{"compound": "AgAl3As2Se2", "space_group": "P-4m2, No. 115", "method": "r2SCAN meta-GGA", "volume per atom [Å³/atom]": 24}
{"compound": "Mn3GeC", "space_group": "I4/mcm, No. 140", "system": "(101) face, outermost layer Mn, subsurface MnGe and, on the other side, outermost layer C, subsurface Mn", "method": "r2SCAN meta-GGA", "average surface energy [J m-2]": 1.84, "mean direction-averaged surface stress (tensile positive) [N/m]": 0.5}
{"compound": "normal spinel magnesium orthotitanate", "system": "titanium on the magnesium site", "method": "r²SCAN with HSE06 band edges", "remark": "further charges may be stable", "(+2/+1) double donor level above the valence band [eV]": 3.58, "(+2/+1) double donor level below the conduction band [eV]": 2.72, "(+1/0) donor level above the valence band [eV]": 4.87, "(+1/0) donor level below the conduction band [eV]": 1.43}
{"compound": "CuAu-ordered Ga2AsP", "system": "gallium vacancy", "method": "r²SCAN with HSE06 band edges", "(−2/−3) triple acceptor level above the valence band [eV]": 1.15, "(−2/−3) triple acceptor level below the conduction band [eV]": 0.75}
{"compound": "double perovskite strontium zinc tungstate", "space_group": "P2_1/c, No. 14", "system": "tungsten on the zinc site", "method": "HSE06 hybrid DFT", "remark": "The perfect crystal gains by a distortion that a defect or a carrier set off in another calculation, so it is probably unstable at 0 K, and these numbers are for the undistorted form", "(+4/+3) transition level above the valence band [eV]": 3.35, "(+4/+3) transition level below the conduction band [eV]": 1.23, "(+3/+2) triple donor level above the valence band [eV]": 3.48, "(+3/+2) triple donor level below the conduction band [eV]": 1.10, "(+2/+1) double donor level above the valence band [eV]": 3.50, "(+2/+1) double donor level below the conduction band [eV]": 1.08}
{"compound": "CaPtSi3", "space_group": "I4mm, No. 107", "system": "(101) face, outermost layer half a layer of Ca, subsurface Si", "method": "r2SCAN meta-GGA", "WF [eV]": 3.2}
{"compound": "MgCoGe", "space_group": "P4/nmm, No. 129", "system": "(100) face, outermost layer MgCoGe, subsurface MgCoGe", "method": "r2SCAN meta-GGA", "direction-averaged surface stress (tensile positive) [N/m]": 1.4}
{"compound": "2H-MoS2", "space_group": "P63/mmc", "system": "Ca on Mo's site", "method": "DD-RSH-CAM", "remark": "further charges may be stable", "zero-phonon line (ZPL) for hole capture at q = -2 [eV]": 0.80, "Franck-Condon shift d_FC for capture of a hole by a center of charge -2 [eV]": 0.03, "emission maximum assuming radiative hole capture by a center of charge -2 [eV]": 0.77, "full width at half maximum of the emission band at 300 K for hole capture at charge -2 [eV]": 0.10}